First-principles data

Within r²SCAN ΔSCF, F_O-F_O in sinoite (disilicon dinitride oxide) (charge 0, atom: Si with 1 F at 1.75 Å, 3 N at 1.78 to 1.99 Å and 1 Si at 2.45 Å, 1.2 Å from the defect) (remark: such values missed their lab check; the frozen core may make Si's shifts 10 to 20% too large) is found to have a Si 2p BE shift vs. pristine crystal of -0.54 eV, a Si 2p BE shift due to initial-state effects, relative to the perfect lattice of -0.02 eV and a final-state contribution to the Si 2p core-level shift relative to the perfect crystal of -0.52 eV.
Within HSE06 on r²SCAN geometries, a Zn atom (neighbours O at 1.96, 2.02, 2.02 and 2.20 Å; nearest metal Zn at 2.81 Å; 2.32 Å from the defect) at an O vacancy (charge +1; the missing O was bonded to 2 In and 2 Zn; nearest metals In at 1.8 Å, Zn at 2.3 Å, Zn at 2.6 Å, In at 2.6 Å and Zn at 3.3 Å) in amorphous In-Zn oxide (In:Zn = 2:1) (remark: not checked against measurements; a learned potential made the glass; it may ionize in a larger cell; the isotropic part lacks core polarization; this form is never the stable one in HSE06) is found to have an A_iso(⁶⁷Zn) of 8.8 MHz, a smallest-magnitude principal component of the zinc-67 hyperfine interaction of 0.6 MHz, a zinc-67 principal hyperfine parameter A of intermediate magnitude of 7.2 MHz and a ⁶⁷Zn hyperfine principal value (largest in magnitude) of 18.5 MHz.
Within B2GP-PLYP-D3(BJ)//ωB97X-D3(BJ), gaseous SiMe3(NH2) (name: aminotrimethylsilane) (remark: not checked against measurements) is found to have a vertical ionisation energy (VIE) of 9.30 eV and an adiabatic ionisation energy of 8.77 eV.
Within r²SCAN+rVV10, vacancy-compensated Zn-substituted B1-Al0.67Sc0.33N (dopant cation fraction 18.8%, 6.25% of N sites empty) (stress-free, one quasi-random Al23Sc16Zn9N45 cell) is found to have a Q_Bader(Al), mean of 2.51 e, a Q_Bader(Sc), mean of 1.88 e, a Q_Bader(Zn), mean of 1.07 e and a Q_Bader(N), mean of -2.17 e.
The reaction Ru(tmm)(CO)3 → Ru(tmm)(CO)2* + CO* (Ru(tmm)(CO)3 = tricarbonyl(trimethylenemethane)ruthenium) at a full inhibitor layer of 1-hexyne (bound by BuCCH → C6H9* + ½ H2; 6.1 per nm²), less one molecule per cell, on clean Cu(111) (1.48 nm² cell) was studied in rev-vdW-DF2//r²SCAN+rVV10 (remark: not checked against measurements; the inhibitors move aside, over an unknown barrier), where its energy change of reaction from isolated reactants to adsorbed products equals 0.56 eV.
Within r²SCAN+rVV10, wurtzite Al0.75Sc0.25N with B on 8.33% of the cation sites ((0001) film at -1% biaxial strain, one quasi-random Al32Sc12B4N48 cell, lowest unconstrained path found for polarization reversal in 48 formula units) is found to have a volume per cation site (TS) of 21.93 Å3, a transition-state c/a ratio of 1.584 and a calculated energy band gap (at the transition state) of 3.1 eV.
Within r²SCAN+rVV10, polar orthorhombic (Pca21) Hf0.5Zr0.5O2 with Al on 6.25% of the cation sites, Y on 6.25% of the cation sites and compensating vacancies on 3.12% of the O sites (stress-free, one quasi-random Hf14Zr14Al2Y2O62 cell) (remark: not checked against measurements; uncertain, as one strain is very soft) is found to have a B_VRH of 203 GPa and an arithmetic mean of the Voigt and Reuss shear moduli of 80 GPa.
Within r2SCAN, an In atom (bonded to 5 O and 1 H; to 5 O without the defect; 2.00 Å from the defect) at interstitial H (charge -1; as H on metal; nearest metals In at 1.8 Å, In at 2.0 Å, Ga at 2.8 Å, In at 3.0 Å and Ga at 3.7 Å) in amorphous In-Ga oxide (In:Ga = 3:1) (remark: not checked against measurements; a learned potential made the glass; usually not the lowest form at this charge; without the cell's charged background, about 0.2 eV higher per unit of positive charge; with the core hole its sign may differ) is found to have an initial-state indium 1s core-electron binding energy minus its mean value in the film without defects of 0.08 eV and an In 1s BE shift (initial state only, same atom, defective minus pristine) of -0.16 eV.